First-principles data

At the HSE06 on r2SCAN geometries level, an H atom (of a hydroxyl; nearest O at 0.986 and 1.96 Å; its O has Ga at 1.94 Å (which has 4 O), Zn at 2.08 Å (4 O), Zn at 2.11 Å (4 O)) at interstitial H (charge +1; as a hydroxyl; nearest metals Zn at 2.5 Å, Ga at 2.5 Å, Zn at 2.5 Å, Ga at 2.7 Å and Zn at 3.0 Å) in low-density amorphous structure of InGaZnO4 at 5.53 grams per cubic centimetre (remark: such values missed their lab check, which had only other elements; a learned potential made the glass) shows a ²H QCC (C_Q) of 0.235 MHz and a quadrupole asymmetry parameter η of 0.01.